Simulation summary

wurtzite silicon carbide, biaxial ε∥ = +2.4%, (11-20) plane
functional: DFT-r2SCAN
energy relative to the unstrained cell: 20.80 meV/atom
mean in-plane stress, positive in tension: 12.94 GPa

Mg6O8Ti in Fm-3m, +1.5% [001] uniaxial strain
functional: r2SCAN+rVV10
energy relative to the unstrained cell: 1.354 meV/atom
uniaxial stress, positive in tension: 3.167 GPa

C7Ge5Ti2 in R3m, biaxial ε∥ = +1.2%, (0001) plane
functional: r2SCAN+D3(BJ)-ATM
energy relative to the unstrained cell: 4.610 meV/atom
mean in-plane stress, positive in tension: 4.925 GPa

CaMg2P2 in P-3m1, -2.4% [0001] uniaxial strain
functional: PBEsol+D3(BJ)
energy relative to the unstrained cell: 3.629 meV/atom
uniaxial stress, positive in tension: -2.210 GPa